Q: What does r2SCAN give for P at a vacancy trap on the Si sublattice of orthorhombic Ni₂Si (Pnma, no. 62) (P next to 9 Ni)?
A: The P Bader charge is -0.30 e and the P Bader volume is 12.2 Å3.

Task: estimate the r2SCAN result for interstitial P diffusion in tetragonal MoSi₂ (I4/mmm, no. 139) (on the way P takes a site of Si and pushes that atom out, at the highest saddle for diffusion in three dimensions, P next to 2 Si and 4 Mo, host Si displaced off the lattice sites).
Answer: P Bader charge -1.52 e and P Bader volume 15.7 Å3

Task: estimate the r2SCAN result for P at a vacancy trap on the Si sublattice of hexagonal NbSi₂ (P6₂22, no. 180) (P next to 5 Nb and 7 Si).
Answer: P Bader charge -1.00 e and P Bader volume 16.5 Å3

Q: What does r2SCAN give for Nb on Mo's site next to P on S's site in 2H-MoS2 (P63/mmc) (2H polytype, at the measured lattice, charge 0, atom: P with 2 Mo at 2.40 Å and 1 Nb at 2.46 Å, part of the defect)?
A: The P Bader charge q (ground state) is -0.49 e.